First-principles data

formula; case; functional; remark; intrinsic coercive field from the path's steepest slope (forward) [MV/cm]; intrinsic coercive field from the path's steepest slope (backward) [MV/cm]
polar orthorhombic (Pca21) HfO2 with La on 6.25% of the cation sites and Nb on 6.25% of the cation sites; (001) film at +2% biaxial strain, one quasi-random Hf28La2Nb2O64 cell, uniform polarization reversal with the polar and spacer layers swapping roles; DFT (PBEsol); "the same calculation in r2SCAN+rVV10 missed its lab check; real films switch at far lower fields"; 23.8; 24.9
wurtzite-structure GaN containing 8.33 at.% calcium and 8.33 at.% zirconium relative to total cations; (0001) film at +2% biaxial strain, one quasi-random Ga40Ca4Zr4N48 cell, uniform polarization reversal through the layered hexagonal structure; r2SCAN meta-GGA; "the same calculation in r2SCAN+rVV10 missed its lab check; real films switch at far lower fields"; 28.5; 27.8
polar orthorhombic HfO₂ (space group Pca2_1) with 6.25% of the cations replaced by Y and 6.25% by Ta; (001) film at 0% biaxial strain, one quasi-random Hf28Y2Ta2O64 cell, uniform polarization reversal through the tetragonal structure; DFT (PBEsol); "the same calculation in r2SCAN+rVV10 missed its lab check; real films switch at far lower fields"; 15.4; 15.9
wurtzite-structure AlN containing 16.7 at.% magnesium and 16.7 at.% silicon relative to total cations; (0001) film at +2% biaxial strain, one quasi-random Al32Mg8Si8N48 cell, uniform polarization reversal through the layered hexagonal structure; r2SCAN meta-GGA; "the same calculation in r2SCAN+rVV10 missed its lab check; real films switch at far lower fields"; 31.4; 31.5